Calculated properties

crystal & space group & system & method & remark & highest Γ-point phonon frequency [cm^-1] \\
\hline
HgZn$_{2}$SeTe$_{2}$ & No. 44 & ε_[010] = +0.5%, uniaxial & HSE06 hybrid DFT & without LO-TO splitting & 194 \\
magnesium nickel thorium nitride (MgNiTh$_{2}$N$_{4}$) & No. 25 & under +3% shear between [001] and [100] & DFT (PBEsol) & without LO-TO splitting & 611 \\